According to PET-OMAD-S (machine-learned potential), LiMgSeCl (space group R3m, #160) has a bulk modulus K of 30 GPa. According to DFT-PBEsol, BaCa₂O₃ (space group Immm, #71) has a bulk modulus K of 96 GPa. According to DFT-PBEsol, Fe₂AlGe (space group P4/mmm, #123) has a bulk modulus K of 213 GPa. According to DFT (r2SCAN), Y3PS2 (space group Immm) has a bulk modulus K of 95 GPa. At the PET-OMat-S (machine-learned potential) level, Al₇N₂P₄As (space group R3m, #160) shows a bulk modulus K of 90 GPa. At the PET-OMat-S (machine-learned potential) level, CuSbS (space group Pmn2₁, #31) shows a bulk modulus K of 72 GPa. According to hybrid DFT (HSE06), SrNiBr₆ (space group R-3m, #166) (remark: doubtful: it relaxed to a cell whose proportions differ from the given one's by over 8%) has a bulk modulus K of 5 GPa. According to EAM (force field), Mo₃Cu (space group Immm, #71) (remark: doubtful: it relaxed to a cell whose proportions differ from the given one's by over 8%) has a bulk modulus K of 184 GPa. At the MACE-MPA-0 (machine-learned potential) level, MoMnAl (space group I4mm) shows a bulk modulus K of 195 GPa. According to vdW-DF-cx, NaLi₂P (space group Fm-3m, #225) has a bulk modulus K of 38 GPa. According to DFT-PBEsol, Sc₂Al₂GeO₈ (space group C2/m, #12) has a bulk modulus K of 155 GPa. At the hybrid DFT (HSE06) level, NbPt₄ (space group I4/m, #87) shows a bulk modulus K of 272 GPa.